With WC, we obtain for the (110) surface of Y2PdGa (space group P4/mmm) (9.9 Å film) (remark: doubtful: it includes the strain energy of another functional's geometry) an E_surf of 1.18 J/m².
Calculations on the (11-20) surface of Ba2TlPCl2 (space group P-6m2) (6.6 Å film) with DFT (PBEsol) yield an E_surf of 0.43 J/m².
With AM05, we obtain for Ca2AsI (11-20) (space group R-3m, rhombohedral) (4.3 Å film) (remark: doubtful: it includes the strain energy of another functional's geometry) an E_surf of 0.58 J/m².
Calculations on YGeS (100) (space group I4/mmm, tetragonal) (3.7 Å film) with r2SCAN meta-GGA yield an E_surf of 0.83 J/m².
Calculations on VPt3Zn2 (110) (space group P4/mmm, tetragonal) (7.8 Å film) with vdW-DF3-opt1 (remark: doubtful: it includes the strain energy of another functional's geometry) yield an E_surf of 2.25 J/m².
Calculations on the (100) surface of BaSrRhO3 (space group C2/m) (13.0 Å film) with DFT (PBEsol) yield an E_surf of 0.59 J/m².
With SCAN+rVV10, we obtain for ZrRhPdAl (100) (space group I-4m2, tetragonal) (8.3 Å film) (remark: doubtful: it includes the strain energy of another functional's geometry) an E_surf of 2.09 J/m².
With DFT-LDA, we obtain for Sc3Zr (110) (space group P4/mmm, tetragonal) (11.3 Å film) (remark: doubtful: it includes the strain energy of another functional's geometry) an E_surf of 1.32 J/m².